Calculated properties

| formula | space group | case | method | remark | result |
|---|---|---|---|---|---|
| MoH2(NH3)Cp2 adsorbed on Mo/N-terminated β-Mo2N(001) | - | - | rev-vdW-DF2 | an adsorbate's ring lies on the surface, and has nearly left its metal | net Bader charge on the adsorbate -1.89 e; work function change on adsorption (one adsorbate per 1.62 nm²) -1.16 eV; highest harmonic wavenumber of the adsorbate 3436 cm-1 |
| OH⁻ attack on an AlCl2(H2O)-NH2 cluster representing AlN with Al–N bond rupture in aqueous medium | - | 3 more waters included explicitly, 1 mol dm⁻³ etchant, proceeds by hydrolysis | ωB97M-V/C-PCM//B3LYP-D4 | this method missed its lab check; the metal has fewer neighbors than in many solids, so may react far more easily than its film; the metal may hold too few waters; ωB97M-V's barriers on metals are below measured ones | Gibbs energy barrier at 25 °C (largest rise from the reactants or any minimum reached first) 29.2 kJ/mol; log10 of the Eyring rate per bond in s⁻¹ (25 °C, 1 mol/L of etchant) 7.7 |
| hydroxylated monoclinic ZrO2(-111), with 4.5 bridging OH per nm² | - | C atom (bonded to 3 H and Al; C-Al 1.99 Å) of intact adsorbed AlMe2Cl, coverage 0.75 per nm² | HSE06 ΔSCF on r2SCAN+rVV10 geometries | not checked against measurements; partly dissociated, with a bond stretched by over 18%; a bond of the surface opens | core-level C 1s binding-energy shift (relative to C bonded to 3 H and Al in gaseous AlMe2Cl) -1.86 eV |
| reaction Ru(EtCp)(dmpd)* → Ru(CH3C(CH)CHC(CH2)CH3)(EtCp)* + H* on Ru(0001) precovered with 7.5 CO per nm² | - | 1.59 nm² cell, dmpd: 2,4-dimethylpentadienyl | r2SCAN+rVV10//rev-vdW-DF2 | the same calculation in rev-vdW-DF2 missed its lab check on clean surfaces' barriers | activation barrier from the adsorbed reactant 0.53 eV; energy of the transition state less that on the clean surface, both relative to the gas -0.15 eV |
| OH⁻-mediated scission of the Si–O bond of the SiGe cluster model SiH2(GeH3)-OH in water | - | extra explicit waters: 3, etchant: 1 M, mechanism: associative | LC-ωPBE-D3(BJ)/SMD//B3LYP-D4 | this method missed its lab check | Gibbs energy barrier at 25 °C (largest rise from the reactants or any minimum reached first) 59.1 kJ/mol; log10 of the Eyring rate per bond in s⁻¹ (25 °C, 1 mol/L of etchant) 2.4 |
| Cu | Fm-3m, cubic | (100) cleavage with Hf replacing Cu atoms at the fracture plane, Hf areal density 3.92 nm⁻², i.e. 1 per 4 in-plane primitive cells, uncharged cell, interlayer spacing 1.79 Å at the cut | DFT-r2SCAN | - | traction (at a rigid opening of 0.25 Å) 17.5 GPa; traction (at a rigid opening of 0.45 Å) 22.8 GPa; traction (at a rigid opening of 0.61 Å) 23.8 GPa; traction (at a rigid opening of 0.65 Å) 23.8 GPa; traction (at a rigid opening of 0.9 Å) 21.8 GPa; traction (at a rigid opening of 1.4 Å) 13.9 GPa |
| Ge4SeS3 | P-1, triclinic | point defect K(Ge), alloy with ordered site occupancy, 2i crystallographic site with 3 adjacent sulfur atoms, 2.44 Å away on average | r2SCAN+rVV10 with HSE06 band edges + a hydrogenic model with r2SCAN's band mass | this method missed its lab check | transition level above valence band (0/-1) 0.04 eV; transition level below conduction band (0/-1) 1.57 eV |
| C | Fd-3m, cubic | point defect Be(C), charge -1, spin 1/2, about C3v symmetry, nucleus: C with 4 C at 1.53 to 1.55 Å, 4.02 Å from the atom with the most spin, mean of 3 alike | DD-PBE0 on HSE06 geometries | - | isotropic ¹³C hyperfine coupling a 6.60 MHz; axial ¹³C hyperfine coupling b (A∥ = a + 2b) 2.77 MHz; net spin on the atom (in its Voronoi cell) 0.019 electrons |
| Mn(CO)5⁻ + CF3 channel of dissociative attachment to Mn(CF3)(CO)5 in the gas phase | - | - | B2GP-PLYP-D3(BJ)//ωB97X-D3(BJ) | not checked against measurements; the double hybrid and the other functionals disagree | thermochemical threshold energy at 0 K -1.73 eV |
| Ti3SiC2 | P63/mmc | Hf migration by the vacancy mechanism, on Si's site, paired with a vacancy of Si | DFT-r2SCAN | this method missed its lab check | activation energy of diffusion at a fixed vacancy concentration 1.17 eV |
| two-step rhodium thermal ALD on a Rh(111) substrate with a Rh(hfacac)(CO)2–HCOOH pulse sequence | - | doses: 10 Pa for 2 s then 100 Pa for 10 s, with 5 s purges, hfac: hexafluoroacetylacetonate | a mean-field microkinetic model on RPBE//rev-vdW-DF2 (worse than guessing on published processes) | this model missed its lab check; the model has no sink for the precursor's carbon, so any that stays limits growth; no growth of Rh, with solid C favoured; that may be false, as this functional puts deposition too far uphill | net Rh growth per cycle (400 °C) 0.049 atoms/nm² |
| Ti2CN | I4_1/amd, tetragonal | bound Cl–vacancy pair, with the vacancy on the N site,, Cl next to 6 Ti, 8 C and 4 N | DFT-r2SCAN | - | shortest Cl-Ti distance 2.37 Å; shortest Cl-C distance 3.02 Å; shortest Cl-N distance 3.03 Å; distance of Cl from the nearest ideal N site (a vacated one) 0.00 Å |
| amorphous In-Ga-Zn oxide (In:Ga:Zn = 2:1:3) | - | O atom (bonded to 4 In; 3.67 Å from the defect) at an O vacancy (charge 0; the missing O was bonded to 1 In and 2 Zn; nearest metals Zn at 1.2 Å, In at 1.8 Å, Zn at 2.5 Å, Zn at 3.3 Å and Zn at 3.3 Å) | LAK on r2SCAN geometries | such values missed their lab check; a learned potential made the glass | quadrupole coupling C_Q of ¹⁷O -3.22 MHz |
| wurtzite BeO | P6_3mc, hexagonal | point defect H(i), total spin moment of 0 μB in the +1 charge state and 1 μB in the 0 charge state, with a metastable structure in the +1 charge state | HISS | one charge is never the lowest (negative U); one vibration describes it poorly; such values missed their lab check | Huang Rhys factor (charge +1, from the geometry of charge 0) 21; effective phonon energy (charge +1, along the +1/0 configuration coordinate) 224 meV; Huang Rhys factor (charge 0, from the geometry of charge +1) 38; effective phonon energy (charge 0, along the +1/0 configuration coordinate) 110 meV; emission width at 0 K (hole capture at charge 0) 0.82 eV |
| Al2SiO5 glass | - | reaction Si-O + H2 → Si-H + H-O of one molecule with one Si-O bond, one scissile bond (1.57 Å, chosen for a low TS), attacked Si center bound to 4 O, leaving-group O to 1 Si and 1 Al at 147° to the scissile bond | PBE0-D3(BJ) on r2SCAN+rVV10 geometries | barely checked against measurements; a learned potential made the glass; other bonds change too; probably about 0.2 eV too low, to judge by coupled cluster on molecules; the search is unsure in glasses with a metal; the highest of 2 saddles; the attacked bond doesn't fully break | transition-state energy (relative to the free gas and the empty glass) 1.42 eV; activation barrier (from the molecule's lowest state beside the bond) 1.37 eV |
| O(ads) on Ir(211) precovered with acac (C5H7O2) at 1.6 ligands/nm² | - | 1.82 nm² cell, acac: acetylacetonate | rev-vdW-DF2 | the layer has a lower arrangement that the search missed; the search may have missed a lower arrangement of the layer | shortest bond from adsorbate O to surface Ir 1.92 Å |
| Mn occupying Al sites at the coincidence-lattice interface of NiAl(110) against Si-terminated SiC(111) of the 3C polytype | - | areal solute density 1/1.16 nm⁻², commensurate 10:14 surface cells, θ = 10.9°, ε(SiC) = 1.4%, -0.6% | DFT-r2SCAN | this method missed its lab check; an idealized interface, with no sites tried inside the SiC; may not be fully relaxed | Rice-Wang change in the work of separation per solute atom (negative if embrittling) (solute on the NiAl fracture surface) 0.24 eV; change in the work of separation per area (solute on the NiAl fracture surface) 0.03 J/m² |
| amorphous GaZnO_x (Ga/Zn = 2/1) | - | O atom (bonded to 2 Ga and 2 Zn at 1.81 to 2.31 Å), quenched, defect-free, sample ID 3 | LAK on r2SCAN geometries | such values missed their lab check; a learned potential made the glass | quadrupole coupling C_Q of ¹⁷O 3.73 MHz |
| the reaction Si3H8* → SiH3SiH2SiH2* + H* on Si-terminated NiSi2(111) precovered with 5.2 CH2CHCH2 per nm² | - | 1.15 nm² cell | optB88-vdW//rev-vdW-DF2 | not checked against measurements; the surface itself rearranges; the layer has a lower arrangement that the search missed; the search may have missed a lower arrangement of the layer | reaction energy (each species adsorbed separately) -0.06 eV |
| anatase TiO2 | I41/amd | interstitial Zn, in the lowest form on its migration path | DFT-PBEsol | not checked against measurements | relaxation volume (charge +2, Fermi level at the valence band top) 8.0 Å³; relaxation volume (charge +2, Fermi level at the conduction band bottom) 5.6 Å³ |
| CH2CH* → C2H2* + H* on Co/Si-terminated CoSi2(110) | - | - | r2SCAN+rVV10//rev-vdW-DF2 | the same calculation in rev-vdW-DF2 missed its lab check | activation barrier from the adsorbed reactant 0.63 eV |
| α-cristobalite SiO2(101) at a hydroxyl coverage of 4.9 nm⁻² (one OH per silanol Si) | - | reaction O-AlMeCl* + N2H4 → O-AlCl(NHNH2)* + CH4 (co-reactant's ligand exchange; following O-H* + AlMe2Cl → O-AlMeCl* + CH4; the grafted Al is bonded to one O and one OH of the surface), simulation box cross-sectional area: 1.63 nm2 | rev-vdW-DF2//r2SCAN+rVV10 | r2SCAN+rVV10 missed its lab check on barriers; a lower path may exist | activation barrier (from the adsorbed state) 1.26 eV; transition-state energy (relative to the separated reactants) 0.05 eV; reverse barrier (from the adsorbed products) 0.96 eV |
| HfZrO4 | Pc, monoclinic | (F(O) + La(Hf)) complex, polar orthorhombic phase, Hf and Zr in alternate (001) planes, charge -1, spin 1/2, on the O site with 1 Hf and 2 Zr at a mean 2.11 Å, about C1 symmetry, nucleus: Zr with 7 O at 2.07 to 2.21 Å, 3.31 Å from the atom with the most spin | r2SCAN on HSE06 geometries | hardly checked against measurements for such a metal; the orbital term is left out, and may be large; the isotropic part lacks core polarization; in a test radical the isotropic part was over 25% off the all-electron value | axial ⁹¹Zr hyperfine coupling b (A∥ = a + 2b) -3.33 MHz |
| substitutional Ni at the Rh site of the Σ5 (310)[001] symmetric tilt grain boundary in CsCl-type RhAl | - | 1 solute atom per 0.84 nm² | DFT-PBEsol | not checked against measurements | segregation energy from a substitutional site in bulk RhAl (negative if bound) (most stable site) -0.60 eV |